{"compound": "N on O's site near the interface of monoclinic HfO2(001) on amorphous SiO2", "system": "0.5 Å into the monoclinic HfO2 from interface 2, at a site bonded to 2 Hf + 1 Si", "method": "HSE06", "remark": "one site in one model; this method missed its lab check", "vertical level above the valence band of monoclinic HfO2, charge 0 to -1 [eV]": 3.52, "ionic relaxation energy in charge state -1 after a vertical transition from charge state 0 [eV]": 1.38, "vertical level above the valence band of monoclinic HfO2, charge -1 to 0 [eV]": 0.82, "ionic relaxation energy in charge state 0 after a vertical transition from charge state -1 [eV]": 1.32, "1D configuration coordinate offset ΔQ, charge states 0/-1 [amu^½ Å]": 3.9}